Compound  System  Method  Remark  Result
interstitial H near the interface of SiO2 on Si(110)  2.2 Å into the Si from interface 1, bonded to 2 Si at charge +1, bonded to 1 Si at charge -1  DFT-r2SCAN  one site in one model; one charge is only metastable; the same calculation in HSE06 missed its lab check  trap energy E<sub>T</sub> − E<sub>V</sub> for the +1/0 transition, referenced to the Si valence band 0.94 eV
interstitial H near the interfaces of the Si(110)/SiO<sub>2</sub>/HfO<sub>2</sub> stack  2.7 Å into the amorphous SiO2 from interface 3, the second interface of SiO2 with HfO2, bonded to 1 O at charge +1, bonded to 1 Hf at charge -1  DFT-HSE06  one site in one model; its depth differs with its charge; this method missed its lab check  trap energy E<sub>T</sub> − E<sub>V</sub> for the +1/-1 transition, referenced to the Si valence band 1.07 eV; separation of the Si conduction-band bottom from the +1/-1 charge-state transition level, E<sub>CBM</sub> − ε 0.06 eV; (+1/-1) charge transition level above the VBM of amorphous HfO<sub>2</sub> 3.65 eV; CTL (+1/-1) depth below the a-HfO<sub>2</sub> CBM 1.90 eV; (+1/-1) charge transition level above the VBM of amorphous SiO<sub>2</sub> 4.48 eV; CTL (+1/-1) depth below the a-SiO<sub>2</sub> CBM 2.99 eV